First-principles data

Ni3Tl2Se2 (No. 166) / PET-OMat-S (machine-learned potential) / energy of formation: -0.2 eV/atom
C4H12F4O2Se2Sn2 (No. 2) / rVV10 / energy of formation: -0.7 eV/atom